Computed values

harmonic transition-state theory on optB88-vdW//rev-vdW-DF2 predicts that the reaction Mo(CH2CHCH2)Cp(CO)2* → Mo(cyclo[CCHCHCHCH])(CH2CHCH2)(CO)2* + H* on Mo(110) precovered with 4.6 H per nm² (1.75 nm² cell) (remark: the same calculation in rev-vdW-DF2 missed its lab check on clean surfaces' barriers; the barrier may be far too high, as the path may not begin at the reactant's lowest pose; may be too fast, as any rise to the separated fragments isn't counted) has a log10 of the reaction probability per collision from the gas (300 °C, if the layer doesn't block it) of 0.0. harmonic transition-state theory on RPBE//rev-vdW-DF2 predicts that the reaction (CH3)2NNH2* → N(CH3)2* + NH2* on Ru(0001) precovered with 1.9 (EtCp) per nm² (1.59 nm² cell) (remark: any barrier to entering the layer is left out; may be too fast, as any rise to the separated fragments isn't counted) has a log10 of the reaction probability per collision from the gas (300 °C, if the layer doesn't block it) of -11.6.